Simulation summary

Calculations on CH₃C(O)N* → CH₃CN* + O* on Cu(111) with r2SCAN+rVV10//rev-vdW-DF2 (remark: not checked against measurements) yield a ΔE_rxn (species adsorbed separately) of 0.88 eV.
Calculations on the point defect Sb_Hf in ordered Hf₀.₅Zr₀.₅O₂ (Pc) (polar orthorhombic phase, Hf and Zr in alternate (001) planes, charge -2, spin 1/2, about C1 symmetry, nucleus: Hf with 7 O at 2.01 to 2.22 Å, 3.44 Å from the atom with the most spin) with PBEsol on HSE06 geometries (remark: this charge is never the stable one; a lower, rearranged state exists) yield a spin density integrated over the atom's Voronoi cell of 0.018 electrons.
Calculations on the point defect Pᵢ in zinc blende aluminum arsenide (F-43m) (minimum-energy geometry along the jump path) with DFT-PBEsol (remark: not checked against measurements) yield a lowest eigenvalue of the elastic dipole tensor in charge state -1, with the Fermi level at the VBM (positive for lattice expansion) of 1.4 eV, an elastic dipole P_mid (intermediate eigenvalue, positive for outward expansion of the crystal), charge -1, E_F = VBM of 9.4 eV and a maximum eigenvalue of the elastic dipole tensor P_ij for q = -1 and E_F = E_VBM (positive = expansive) of 12.6 eV.
With B2GP-PLYP-D3(BJ)//ωB97X-D3(BJ), we obtain for the gas-phase ion-pair formation e⁻ + AlCl3(NCMe) → AlCl2(NCMe)⁺ + Cl⁻ + e⁻ (NCMe: acetonitrile) (remark: not checked against measurements) a minimum energy thermochemically required for the reaction at 0 K of 7.44 eV.
With transition-state theory on rev-vdW-DF2//r2SCAN+rVV10, we obtain for the reaction Ta(NMe2)5 → C10H29N5Ta* + H* (by C-H scission, with the H going to the surface's N; Ta(NMe2)5 = pentakis(dimethylamido)tantalum) on bare (100) face of TiN (1.16 nm² periodic slab, gas held at 10 Pa) (remark: this method missed its lab check on sticking probabilities; crowded by its periodic images; the product can fall back, so it assumes a further step that takes 1 s; with estimated vibrations) a log10 of the net rate per site in s⁻¹ at 150 °C, ignoring competing reactions of -10.5, a log10 of the net rate per site in s⁻¹ at 250 °C, ignoring competing reactions of -12.0, a log10 of the net rate per site in s⁻¹ at 350 °C, ignoring competing reactions of -13.0 and a log10 of the net rate per site in s⁻¹ at 450 °C, ignoring competing reactions of -13.7.
With HSE06 ΔSCF, we obtain for a Si atom (bonded to 1 H at 1.55 Å and 3 O at 1.60 to 1.63 Å; bonded to the added H; 0.8 Å into the amorphous SiO2 from the interface) at an O vacancy with added 2 H (charge +2; 0.1 Å into the monoclinic HfO2 from the interface) in a stack of monoclinic HfO₂(001) film on an amorphous SiO₂ substrate (remark: atoms' shifts narrowly missed their lab check; one small model of the interface; the frozen core made Si's shifts 12% too large in test molecules) a ΔE_B(Si 2p) relative to the same atom in the defect-free system of 0.80 eV.
Calculations on an O atom (bonded to 3 In and 1 Ga; 2.89 Å from the defect) at interstitial H (charge -1; as H on metal; nearest metals Zn at 1.8 Å, In at 1.8 Å, Ga at 2.3 Å, Zn at 2.6 Å and In at 3.5 Å) in amorphous mixed oxide of indium, gallium and zinc in the atomic proportions 3:1:2 with DFT-r2SCAN (remark: such values missed their lab check; a learned potential made the glass; usually not the lowest form at this charge; the sign means little, as η is near 1) yield an electric quadrupole coupling constant C_Q of the O-17 nucleus of 1.92 MHz and an electric field gradient asymmetry parameter of 0.96.
Calculations on lutetium-doped wurtzite GaN (8.33% of cation sites) ((0001) film, +3% epitaxial strain, one Ga₄₄Lu₄N₄₈ SQS supercell, single-domain state) with DFT (LDA) (remark: the same calculation in r2SCAN+rVV10 missed its lab check) yield a piezoelectric charge constant d33,f of a clamped film, perpendicular to the film plane of 5.51 pm/V.
Calculations on one Ru atom on free-standing monolayer 1H-MoTe2 with O in place of one Te of the upper face (where it lands from above) with r2SCAN+rVV10 yield a QTAIM charge of Ru of 0.11 e, a Hirshfeld magnetic moment of Ru of 0.00 μB, a total magnetisation of 0 μB, a shortest Ru–O interatomic distance of 1.95 angstrom, a shortest Ru–Mo interatomic distance of 2.17 angstrom and a shortest Ru–Te interatomic distance of 2.59 angstrom.
Calculations on an O atom (neighbours Ga at 1.91 Å (which has 4 O), Zn at 1.98 Å (4 O), Zn at 2.06 Å (4 O), In at 2.27 Å (5 O); 2.33 Å from the defect) at an O vacancy (charge +2; the missing O was bonded to 1 Ga and 2 Zn; nearest metals Zn at 2.2 Å, Ga at 2.3 Å, Zn at 2.5 Å, Zn at 3.1 Å and Ga at 3.7 Å) in low-density amorphous structure of InGaZnO₄ at 5.53 grams per cubic centimetre (broadening width 1 eV, energies corrected to reproduce the experimental peak in ZnO) with LAK with a full core hole on r2SCAN geometries (remark: such values missed their lab check; a learned potential made the glass) yield an oxygen K-edge photoabsorption onset (defined by σ reaching 0.25 Mb) of 532.53 eV, a centroid energy of the O K-edge absorption spectrum between 528 and 548 eV of 538.19 eV, an E_peak (O K-edge XAS, peak 1 of 2) of 534.4 eV and an energy of the 2nd of 2 peaks in the O K-edge XANES of 543.6 eV.
With TASK on r2SCAN geometries, we obtain for the CTB on (111) in boron phosphide (F-43m) (ortho-twin, one boundary per 34 Å) (remark: not checked against measurements; a shift away from the gap comes only from the repetition) a calculated decrease in band gap of -0.036 eV, a valence-band offset relative to the perfect crystal (positive when the edge is higher) of 0.026 eV and an E_CBM − E_CBM(perfect crystal) of 0.063 eV.
Calculations on the band of the rock of CH3 bonded to N (mixed with the N-C stretch of CH2 bonded to C and N; rock of CH3 bonded to C; the higher in wavenumber of 2 such; 2 modes per cell) at the reacting site after the step O-H* + Hf(NEtMe)4 → O-Hf(NEtMe)3* + HNEtMe on amorphous SiO₂ with a surface OH density of 4.1 nm⁻² (cell covering 1.5 square nanometres) with rev-vdW-DF2 (remark: such values missed their lab check in r2SCAN+rVV10; one small patch, and a learned potential made the glass; the product may have lower forms) yield an intensity-weighted mean harmonic frequency of 1198 1/cm.
With HSE06 on r2SCAN geometries, we obtain for an O atom (bonded to 2 In and 1 Ga; 3.76 Å from the defect) at an O vacancy (charge +2; the missing O was bonded to 2 In and 1 Ga; nearest metals In at 2.2 Å, In at 2.4 Å, Ga at 2.8 Å, Ga at 3.1 Å and Ga at 3.4 Å) in amorphous In-Ga oxide (In:Ga = 1:1) (remark: such values missed their lab check; a learned potential made the glass; includes a lasting rearrangement of the glass) an electric quadrupole coupling constant C_Q of the O-17 nucleus of 5.94 MHz.
Calculations on the reaction of H₃O⁺(aq) with the SiO₂ model cluster Si(OSiH₃)(OH)₂-OSiH₃ that hydrolyzes the Si–O bond (1 M etchant, 3 more waters treated explicitly, associative channel, distinct from the lowest-lying path found) with ωB97M-V/SMD//B3LYP-D4 (remark: this method missed its lab check; probably too high, as the hydronium must stay beside the bond) yield a Δ‡G at 25 °C (greatest increase from the reactants or any preceding local minimum) of 88.1 kJ/mol.
With harmonic transition-state theory on RPBE//rev-vdW-DF2, we obtain for the reaction TiI4* + AlI3* → AlI4* + TiI3* on Al-terminated Al3Ti(110) (remark: the program warned about an electronic state; close to its periodic image, so may depend on the cell's size; only an estimate, as no saddle converged; further bonds break past the saddle) a log₁₀(k_1/s⁻¹), forward step, per site with θ = 1 for each adsorbed reactant, T = 200 °C of -4.5, a log₁₀(k_1/s⁻¹), forward step, per site with θ = 1 for each adsorbed reactant, T = 300 °C of -1.4 and a log₁₀(k_1/s⁻¹), forward step, per site with θ = 1 for each adsorbed reactant, T = 400 °C of 0.8.
With r2SCAN-D4/SMD//B3LYP-D4, we obtain for the aqueous cleavage of the Si-O bond of Si(OH)3-OH by two HF (reactants plus 3 explicit H2O, preformed etchant complex conc. 1 M, associative mechanism) (remark: this method missed its lab check) a Δ‡G at 25 °C (greatest increase from the reactants or any preceding local minimum) of 49.5 kJ/mol and a log10 of the pseudo-first-order Eyring rate constant per bond in s⁻¹ at 25 °C and 1 mol/L preassociated etchant of 4.1.
With rev-vdW-DF2 with spin-orbit coupling, we obtain for an antiparallel bilayer of CdI2-type ZnCl2 on H-MoTe2 in AbA CbA stacking (stacking listed bottom to top, anions in uppercase, layers strained to a common in-plane lattice constant) (remark: not checked against measurements) a valence-band maximum (VBM) at K vs. vacuum above the slab of -4.836 eV, a VBM weight on layer 1 from the bottom of 100 %, a VBM weight on layer 2 from the bottom of 0.00 %, an E_CBM(K) − E_vac (top side) of -3.852 eV, a layer 1 contribution to the CBM (layers counted from the bottom) of 100 % and a layer 2 contribution to the CBM (layers counted from the bottom) of 0.00 %.
With RPBE on rescaled PBEsol geometries, we obtain for a free-standing 2.26 nm thick (111) film of Pt (Fm-3m) (10 atomic layers, 300 K, current along [10-1]) (remark: not checked against measurements) a width-normalised ballistic conductance for a chemical potential shift of -0.2 eV of 52.4 G₀/nm, a width-normalised ballistic conductance for a chemical potential shift of -0.1 eV of 54.9 G₀/nm, a width-normalised ballistic conductance for a chemical potential shift of +0.1 eV of 44.4 G₀/nm and a width-normalised ballistic conductance for a chemical potential shift of +0.2 eV of 36.7 G₀/nm.
Calculations on the aqueous reaction CH6O6Si4 (SMILES C[Si]12O[SiH]3O[SiH](O[SiH](O3)O1)O2) + H2O → CH8O7Si4 (SMILES C[Si]1(O)O[SiH]2O[SiH](O)O[SiH](O2)O1) (purely implicit solvation in pure water, undissociated molecules at 1 M) with r2SCAN-D4/SMD//B3LYP-D4 (remark: checked against only a few measurements) yield a free energy of reaction ΔG_r (T = 25 °C) of -46.8 kJ/mol.
Calculations on the CTB on (111) in zinc telluride (F-43m) (rotation twin, p = 2×10²⁰ cm⁻³) with PBEsol on r2SCAN geometries (remark: not checked against measurements) yield a fault energy per unit area of 10.4 mJ/m².
With ωB97M(2)//PBE0-D3(BJ), we obtain for the gas-phase reaction Sb(OEt)3 → Sb(OEt)2 + OEt (remark: not checked against measurements) a DH_298 (bond dissociation enthalpy) of 327.4 kJ/mol.
Calculations on a single gas-phase pair of neutral V and Au atoms (minimum-energy electronic state among those found) with scalar-relativistic r2SCAN yield a HOMO energy at 0.7 Å of -4.16 eV, a HOMO energy at 0.8 Å of -3.82 eV, a HOMO energy at 0.9 Å of -3.70 eV, a HOMO energy at 1 Å of -4.05 eV, a HOMO energy at 1.1 Å of -4.11 eV and a HOMO energy at 1.2 Å of -3.98 eV.
Calculations on the (011) twin plane in monoclinic HfO₂ with DFT-r2SCAN (remark: not checked against measurements; the cut leaves faces that lie above the crystal's plain ones; may depend on the cell's size) yield a work of separation, W_sep of 3.03 J/m^2.
Calculations on an O atom (bonded to 1 In, 1 Ga and 1 Zn; 3.07 Å from the defect) at interstitial H (charge -1; as a hydroxyl; nearest metals Ga at 2.7 Å, Zn at 2.7 Å, In at 2.9 Å, In at 2.9 Å and In at 3.1 Å) in amorphous mixed oxide of indium, gallium and zinc in the atomic proportions 2:2:1 with HSE06 on r2SCAN geometries (remark: such values missed their lab check; a learned potential made the glass; metals trap two of the electrons, and in HSE06 such forms are almost never as stable as charge +1) yield an electric quadrupole coupling constant C_Q of the O-17 nucleus of -4.53 MHz.